Calculated properties

HSE06 on r²SCAN geometries predicts that BP (F-43m) with a substitutional oxygen concentration of 1.3×10²¹ cm⁻³ (3.12% of the phosphorus sublattice) (ordered neutral dopants, r2SCAN lattice parameters of the pristine host, site symmetry 3m, spin-orbit coupling neglected) (remark: not checked against measurements) has an oxygen character of the conduction band edge of 1.6 % and a conduction band edge spin splitting (minority minus majority) of -0.123 eV. TASK on r²SCAN geometries predicts that oxygen-doped GaAlAs2 (P-4m2) containing 3.4×10²⁰ cm⁻³ of substitutional O_As (1.56% of that sublattice) (ordered alloy, periodic array of neutral dopants, at the undoped r2SCAN lattice, site symmetry mm2, no spin-orbit coupling) (remark: not checked against measurements; another form is close in energy, and other methods may prefer it) has an oxygen character of the conduction band edge of 0.5 % and a conduction band edge spin splitting (minority minus majority) of -0.111 eV.